Calculated properties

r2SCAN+rVV10 gives Hf0.5Zr0.5O2, tetragonal, S.G. P42/nmc, cation sites 12.5% Lu and 12.5% Ta (0 GPa, Hf12Zr12Lu4Ta4O64 quasirandom supercell, single configuration) an effective coordination number of Lu of 7.6, a mean bond length of Lu of 2.276 Å, an effective coordination number of Hf of 6.8, a mean bond length of Hf of 2.145 Å, an effective coordination number of Zr of 6.6 and a mean bond length of Zr of 2.148 Å. DD-r2SCAN gives interstitial As in diamond cubic Si (space group Fd-3m) (net spin 1 μB at charge 0 and 0 μB at charge -1) (remark: such values missed their lab check) a vertical emission energy if radiative (electron capture at charge 0) of 0.27 eV, a vertical photoionization energy (electron release from charge -1) of 0.51 eV, a vertical emission energy if radiative (hole capture at charge -1) of 0.64 eV and a vertical photoionization energy (hole release from charge 0) of 0.88 eV. LDA gives GaN with 16.7% cation-site Y doping in the layered-hexagonal (h-BN-type) phase, layers held planar (in-plane lattice fixed to that of wurtzite (0001) at -3% biaxial strain, one Ga40Y8N48 special quasirandom structure) (remark: not checked against measurements) a lattice constant a of 3.159 Å and a lattice constant c of 5.712 Å. ωB97M(2) with measured sublimation enthalpies and rev-vdW-DF2's formation energy of the solid predicts that the deposition of NiSi2(s) from Ni(CO)4(g) and 2 SiH3CH3(g), releasing 4 CO(g), 2 H2(g) and 2 CH4(g) (remark: the same calculation in ωB97M-V missed its lab check) has a reaction enthalpy at 298 K of 2.21 eV. HSE06 (relaxed in HSE06) predicts that interstitial O in amorphous In-Ga-Zn oxide (In:Ga:Zn = 3:1:1) (at a site where it rests at charge 0 as a peroxide ion, with O bonded to In at 2.23 Å, In at 2.26 Å, and O bonded to In at 2.08 Å, Ga at 2.14 Å, Fermi level at the conduction band minimum, against ½O2) (remark: a learned potential made the glass; not checked against measurements, and a related check on crystals missed; one site in one model) has a formation energy (charge 0) of 0.52 eV, a formation energy (charge -1) of 0.77 eV and a formation energy (charge -2) of 0.00 eV. r2SCAN ΔSCF on r2SCAN+rVV10 geometries predicts that a Cl atom (bonded to Si of the surface) of reacted PCl3 (split into Cl2P (on Ni and Si) and Cl (on Si)) on bare NiSi (010) substrate (Pnma axes, b < a, c) (surface coverage 0.89 nm⁻²) (remark: its lab check passed, but had no case like this; the thin slab distorts; the surface is metastable, as it has a lower form; other products may be lower) has a core-level Cl 2p3/2 binding energy (from the Fermi level, calibrated to one measured line) of 198.65 eV. ωB97M-V//r2SCAN+rVV10 predicts that the reaction O-[C4H12NSi]* + HfCp(OMe)3 → O-Hf(C5H5)(OMe)2* + [C4H12NSi]OMe (HfCp(OMe)3 = (cyclopentadienyl)trimethoxohafnium) at a full inhibitor layer of bis(dimethylamino)dimethylsilane (bound by SiMe2(NMe2)2 + H* → SiC4H12N* + C2H7N; 2.1 per nm²), less one molecule per cell, on amorphous SiO2 with 4.1 OH per nm² (1.45 nm² cell) (remark: not checked against measurements; one patch of a glass that a learned potential made; the reference layer relaxed to a lower form; the slab has a lower form) has a reaction energy (from the separated reactants to the adsorbed products) of -0.40 eV and a reaction energy (from the separated reactants to the separated products) of -0.14 eV. rev-vdW-DF2//r2SCAN+rVV10 gives the etch step HBr(g) → Br (on 1 Zn) + H (on 1 S) (HBr splitting its H-Br bond, starting over Zn and S) on bare zinc-blende ZnS(110) (1.22 nm² cell) (remark: not checked against measurements) an adsorption energy before reaction (negative if bound) of -0.35 eV and a reaction energy (from the separated reactants to the product) of -0.59 eV. PBEsol gives rutile-phase TiO2 with 1 substitutional Hf on the Ti sublattice per 8-formula-unit supercell (epitaxial (110) film fully strained on a MoO2 substrate, monoclinic Cm, parent rutile axes a ≤ b, monodomain, 0 K, strain held fixed) (remark: the same calculation in r2SCAN+rVV10 missed its lab check; for one orientation of the dopants; the cell is polar, so this may be a frozen ferroelectric's response; undoped rutile TiO2 comes out much too soft) a lowest principal static permittivity of 31.4, a middle principal static permittivity of 82.7 and a highest principal static permittivity of 90.4. r²SCAN predicts that β-Ga2O3 (C2/m) with substitutional F_O at a concentration of 3.2×10²¹ cm⁻³ (5.56% of O sites) (neutral dopant in a periodic supercell, site coordinated by 3 Ga (1 tetrahedral), undoped r2SCAN lattice parameters, C_s site symmetry, without SOC) (remark: not checked against measurements; another form is close in energy, and other methods may prefer it) has a number of free electrons per dopant of 1. r²SCAN gives silicon dangling bond with two Si neighbors and one O neighbor, near the interface of a HfO2/SiO2 bilayer on Si(001) (0.5 Å into the Si from interface 4, the lower (001) face of Si against SiO2, total charge +1, reaction: Si-H → bare Si + H on a nearby anion) (remark: one path at one site in one model; the products have a lower arrangement; only H's modes are counted, with one too many at the saddle; the same calculation in HSE06 missed its lab check) a zero-point correction to the forward barrier (with hydrogen) of -0.073 eV, a zero-point correction to the forward barrier (with deuterium) of -0.052 eV, a zero-point correction to the reverse barrier (with hydrogen) of -0.169 eV, a zero-point correction to the reverse barrier (with deuterium) of -0.119 eV, a zero-point correction to the reaction energy (with hydrogen) of 0.095 eV and a zero-point correction to the reaction energy (with deuterium) of 0.067 eV. PBEsol predicts that V_O in the a-Al2O3/W(110) stack (two W(110) electrodes, O excess of 6.2 nm⁻²) (mixed Al/W site (1 Al, 3 W), 1.4 Å from the electrode's outermost plane at interface 2, 8.8×10¹³ cm⁻²) (remark: one site in one model) has a number of Bader electrons that the electrode gains from the defect of 1.02. r2SCAN-D4//PBE0-D3(BJ) predicts that the gas-phase reaction GeCl2(SMe2) → GeCl2 + Me2S (remark: not checked against measurements) has a bond dissociation enthalpy at 298 K of 85.5 kJ/mol. r²SCAN predicts that an O atom (bonded to 2 In and 1 Ga; 3.60 Å from the defect) at an O vacancy (charge 0; the missing O was bonded to 4 In; nearest metals In at 1.9 Å, In at 2.1 Å, In at 2.3 Å, In at 3.0 Å and Ga at 3.2 Å) in a-InGaO (In:Ga = 3:1) (remark: not checked against measurements; a learned potential made the glass; it may ionize in a larger cell; with the core hole its sign may differ) has an initial-state O 1s binding-energy shift (relative to its element's mean in the defect-free film) of -0.29 eV and an initial-state O 1s binding-energy shift (relative to the same atom without the defect) of 0.01 eV. B3LYP-D4/C-PCM predicts that the intermediate in the aqueous cleavage of the Ge-S bond of Ge(OH)3-SGeH3 (a cluster model of sulfur-passivated germanium) by HCl (3 further explicit waters, etchant at 1 mol/L, its parts already together, associative path; at this point: adduct) has a Ge-S distance (bond to the leaving group) of 2.471 Å, a Ge-Cl distance (new bond) of 2.330 Å and an angle between the new bond and the bond to the leaving group of 177 degrees. rev-vdW-DF2//r2SCAN+rVV10 predicts that the reaction Sn (adatom) + Si (top layer) → Sn (top layer) + Si (adatom) (incorporation of an adatom) on 2×1-reconstructed clean Si(001) surface at +3.0% biaxial in-plane strain (2.51 nm² slab cell) (remark: not checked against measurements; includes a rearrangement of the surface) has an incorporation energy (negative if favourable) of 0.25 eV. rev-vdW-DF2 predicts that substitutional Ga at a site 2.5 Å below the Cu(110) surface (remark: this method missed its lab check on pure metals) has a substitution energy (Ga taken from gaseous GaH3 minus 3/2 H2, Cu returned to solid Cu) of -1.84 eV and a segregation energy (from the like site 3.7 Å deep, negative if this site is favored) of -0.01 eV. LAK on r2SCAN geometries predicts that a Ga atom (neighbours O at 1.82, 1.86 and 1.86 Å; H at 1.68 Å; nearest metal Zn at 2.91 Å; 1.68 Å from the defect) at an O vacancy holding one H (charge -1; as H on metal; the missing O was bonded to 3 Ga; nearest metals Ga at 1.9 Å, Ga at 1.9 Å, Ga at 2.3 Å, Zn at 3.2 Å and Ga at 3.3 Å) in a-GaZnO (Ga:Zn = 2:1) (remark: such values missed their lab check; a learned potential made the glass; metals trap two of the electrons, and in HSE06 such forms are almost never as stable as charge +1; the sign means little, as η is near 1) has a quadrupole coupling C_Q of ⁷¹Ga of 17.0 MHz and a field-gradient asymmetry η of 1. rev-vdW-DF2 on r2SCAN+rVV10 geometries predicts that single Ta atom on freestanding 1H-MoS2 monolayer with one S vacancy in the top S layer (remark: the same calculation in r2SCAN+rVV10 missed its lab check) has an energy relative to the free atom (at the transition state for passing through) of -2.77 eV and an energy relative to an adatom on the pristine sheet (at the transition state for passing through) of 0.39 eV. r2SCAN-D4//ωB97X-D3(BJ) gives the gas-phase reaction Hf(CH3O)3Cp + SiH3OH → Hf(OSiH3)(CH3O)2Cp + CH3OH (second reactant: a molecular model of a lone silanol, in its smallest model; surface modeled: silica) (remark: not checked against measurements) a reaction enthalpy at 298 K of -23.4 kJ/mol. r2SCAN-D4//ωB97X-D3(BJ) predicts that the gas-phase ligand exchange Ti(N(CH3)2)3Cp + AlH3 → TiH(N(CH3)2)2Cp + AlH2(N(CH3)2) (remark: not checked against measurements) has a reaction enthalpy at 298 K of -20.6 kJ/mol. HSE06 gives the Cl_i defect in rutile titanium dioxide (remark: the guest may have taken a host atom's site) a distance from the Cl atom to its nearest neighbour, Ti (charge +1) of 2.31 Å and a distance from the Cl atom to its nearest neighbour, Ti (charge -1) of 2.33 Å. ωB97X-D3(BJ) gives gaseous BEt3⁺ (doublet, cation of: triethylborane) a shortest B-C distance (center to ligand) of 1.528 Å, a longest B-C distance (center to ligand) of 1.822 Å, a smallest C-B-C angle of 108 degrees and a largest C-B-C angle of 137 degrees. harmonic transition-state theory on r2SCAN+rVV10//rev-vdW-DF2 gives the elementary step SiH3Cl* + * → SiH2Cl* + H* on tetragonal WSi2(112) with Si termination (remark: the same calculation in rev-vdW-DF2 missed its lab check on barriers; the saddle is mainly another motion than the bond's breaking) a log10 of the forward rate constant in s⁻¹ (200 °C) of 8.6, a log10 of the forward rate constant in s⁻¹ (300 °C) of 9.1, a log10 of the forward rate constant in s⁻¹ (400 °C) of 9.4, a log10 of the backward rate constant in s⁻¹ (300 °C, per site at unit coverages) of -1.9 and a log10 of the reaction probability per collision from the gas (300 °C) of -3.1.